[r²SCAN+U] LaY0.5Ti0.5O3 (Pnma, No. 62), random-alloy phase: average volume per atom = 14.0 Å^3/atom
[DFT (r2SCAN)] La4PdAu3 (Pmm2, No. 25), (010)-oriented surface, La2Au2 termination above La2PdAu: work function Φ = 3.04 eV
[r²SCAN+rVV10] BaLaAgTe3 (Cmcm, No. 63), (011)-oriented surface, Ag termination above Te, from the bulk band edges: ionization energy = 5.39 eV
[DFT (r2SCAN)] BaCoOS (Cmcm, No. 63), (130)-oriented surface, Co termination above Ba: bulk CBM minus lowest unoccupied surface-state energy = 0.12 eV, direction-averaged surface stress (tensile positive) = 0.2 N/m